Relaxed structures from a DFT study of HfI4 adsorbed on Hf/N-terminated HfN(100)

They can include metastable forms and reference structures, such as a clean host or a free molecule. Learned potentials proposed many of the starting structures, and made any amorphous part.

A slab (Hf41I4N40), relaxed in rev-vdW-DF2 with the first 40 atoms held:
85
Lattice="10.1277 0 0 0 10.1277 0 0 0 22.5" pbc="T T F"
N 0.01 0 6
Hf 5.074 0 6
N 3.048 1.013 6
Hf 8.112 1.013 6
Hf 1.023 2.026 6
N 6.087 2.026 6
Hf 4.061 3.038 6
N 9.125 3.038 6
N 2.035 4.051 6
Hf 7.099 4.051 6
Hf 0.01 5.064 6
N 5.074 5.064 6
Hf 3.048 6.077 6
N 8.112 6.077 6
N 1.023 7.089 6
Hf 6.087 7.089 6
N 4.061 8.102 6
Hf 9.125 8.102 6
Hf 2.035 9.115 6
N 7.099 9.115 6
Hf 0.01 0 8.265
N 5.074 0 8.265
Hf 3.048 1.013 8.265
N 8.112 1.013 8.265
N 1.023 2.026 8.265
Hf 6.087 2.026 8.265
N 4.061 3.038 8.265
Hf 9.125 3.038 8.265
Hf 2.035 4.051 8.265
N 7.099 4.051 8.265
N 0.01 5.064 8.265
Hf 5.074 5.064 8.265
N 3.048 6.077 8.265
Hf 8.112 6.077 8.265
Hf 1.023 7.089 8.265
N 6.087 7.089 8.265
Hf 4.061 8.102 8.265
N 9.125 8.102 8.265
N 2.035 9.115 8.265
Hf 7.099 9.115 8.265
Hf 5.063 0.012 10.51
Hf 8.145 1.021 10.519
Hf 4.029 3.031 10.519
Hf 7.111 4.04 10.51
Hf 0.018 5.032 10.519
Hf 3.037 6.065 10.51
Hf 6.087 7.09 10.522
Hf 9.137 8.114 10.51
Hf 2.028 9.148 10.519
N 0.014 0.001 10.576
N 3.048 1.016 10.576
N 6.087 2.026 10.575
N 9.126 3.035 10.576
N 2.033 4.05 10.576
N 5.073 5.057 10.563
N 8.12 6.075 10.563
N 1.023 7.09 10.575
N 4.055 8.104 10.563
N 7.101 9.122 10.563
Hf 1.023 2.026 10.679
Hf 6.087 2.026 12.71
Hf 5.076 5.078 12.7
Hf 8.1 6.078 12.7
Hf 1.024 7.09 12.71
Hf 4.075 8.102 12.7
Hf 7.099 9.101 12.7
Hf 3.077 0.999 12.845
N 8.079 1 12.775
N 4.096 3.052 12.775
Hf 9.097 3.052 12.845
Hf 2.05 4.079 12.845
N 7.064 4.062 12.768
N 10.125 5.098 12.775
N 3.06 6.113 12.768
N 9.115 8.066 12.768
N 2.049 9.082 12.775
N 5.111 10.117 12.768
Hf 10.124 10.1 12.845
N 1.023 2.026 12.898
N 6.087 7.09 12.857
Hf 1.024 2.026 15.064
I 3.523 0.773 15.76
I 8.652 3.279 15.759
I 2.278 4.524 15.76
I 9.897 9.654 15.759

A slab (Hf41I4N40), relaxed in rev-vdW-DF2 with the first 40 atoms held:
85
Lattice="10.1277 0 0 0 10.1277 0 0 0 22.5" pbc="T T F"
N 0.01 0 6
Hf 5.074 0 6
N 3.048 1.013 6
Hf 8.112 1.013 6
Hf 1.023 2.026 6
N 6.087 2.026 6
Hf 4.061 3.038 6
N 9.125 3.038 6
N 2.035 4.051 6
Hf 7.099 4.051 6
Hf 0.01 5.064 6
N 5.074 5.064 6
Hf 3.048 6.077 6
N 8.112 6.077 6
N 1.023 7.089 6
Hf 6.087 7.089 6
N 4.061 8.102 6
Hf 9.125 8.102 6
Hf 2.035 9.115 6
N 7.099 9.115 6
Hf 0.01 0 8.265
N 5.074 0 8.265
Hf 3.048 1.013 8.265
N 8.112 1.013 8.265
N 1.023 2.026 8.265
Hf 6.087 2.026 8.265
N 4.061 3.038 8.265
Hf 9.125 3.038 8.265
Hf 2.035 4.051 8.265
N 7.099 4.051 8.265
N 0.01 5.064 8.265
Hf 5.074 5.064 8.265
N 3.048 6.077 8.265
Hf 8.112 6.077 8.265
Hf 1.023 7.089 8.265
N 6.087 7.089 8.265
Hf 4.061 8.102 8.265
N 9.125 8.102 8.265
N 2.035 9.115 8.265
Hf 7.099 9.115 8.265
Hf 8.112 1.013 10.532
Hf 1.013 2.035 10.527
Hf 4.07 3.048 10.527
Hf 7.109 4.064 10.525
Hf 10.125 5.073 10.525
Hf 3.048 6.077 10.532
N 8.112 6.077 10.516
Hf 6.099 7.08 10.525
Hf 9.116 8.09 10.525
Hf 2.026 9.105 10.527
Hf 5.083 10.119 10.527
N 0.006 0.001 10.57
N 3.048 1.013 10.568
N 6.09 2.024 10.57
N 9.124 3.041 10.587
N 2.037 4.055 10.57
N 5.076 5.065 10.587
N 1.02 7.088 10.587
N 4.06 8.099 10.57
N 7.101 9.113 10.587
Hf 0.007 0.005 12.72
Hf 3.048 1.013 12.707
Hf 6.09 2.02 12.72
Hf 2.041 4.054 12.72
Hf 4.056 8.099 12.72
N 8.112 1.013 12.816
N 1.033 2.029 12.832
N 4.065 3.028 12.832
Hf 9.12 3.061 12.82
N 7.086 4.022 12.769
N 0.039 5.05 12.769
Hf 5.096 5.069 12.82
N 3.048 6.077 12.816
Hf 8.112 6.077 12.779
Hf 1 7.085 12.82
N 6.057 7.103 12.769
N 9.138 8.131 12.769
N 2.032 9.125 12.832
Hf 7.104 9.092 12.82
N 5.064 10.124 12.832
Hf 8.112 6.077 15.708
I 8.994 3.304 15.882
I 5.34 5.195 15.882
I 0.757 6.958 15.882
I 7.231 8.849 15.882
